Simulation summary

* ZnAl3 [Pm-3m]: r²SCAN spectral reflectance R(λ) at 450 nm 88 %, spectral reflectance R(λ) at 550 nm 86 %, spectral reflectance R(λ) at 633 nm 81 %, spectral reflectance R(λ) at 650 nm 79 %
* MgIr2Ge [P4/mmm]: r²SCAN single-crystal elastic constant C11 335 GPa, single-crystal elastic constant C12 128 GPa, single-crystal elastic constant C13 188 GPa, single-crystal elastic constant C33 228 GPa, single-crystal elastic constant C44 94.5 GPa, single-crystal elastic constant C66 123 GPa
* sodium tribromide [Pnma]: r2SCAN+rVV10 electron effective mass 5.20 m0
* BaBe2CdH8 [P-3m1]: r²SCAN V/N 12.6 A^3/atom
* Mg2NiIn2 [Ibam]: r²SCAN size of the Ni NMR quadrupolar coupling CQ 6.98 MHz, highest Ni NQR frequency 3.49 MHz, EFG tensor eigenvalue Vzz for In -10.8 ×10²¹ V/m², (Vxx − Vyy)/Vzz at the In site 0.37, size of the In NMR quadrupolar coupling CQ 202 MHz, highest In NQR frequency 33.3 MHz
* BaHCl3 [P2_1/c]: r2SCAN+rVV10 shifted to the HSE06 gap RI (long-wavelength limit) 1.72, ion-clamped dielectric constant 2.97, real refractive index (589 nm) 1.75, long-wavelength birefringence 0.134, birefringence (λ = 589 nm) 0.143, Abbe coefficient 46
* Sr3Sb [Pnma]: r2SCAN+rVV10 Fermi-level DOS including spin-orbit effects 0.33 per eV per atom
* alpha-yttrium trialuminide: r²SCAN CIELAB lightness L* 81, CIELAB a* -1, CIELAB b* (+ yellow, − blue) -3, CIE 1976 a,b chroma 3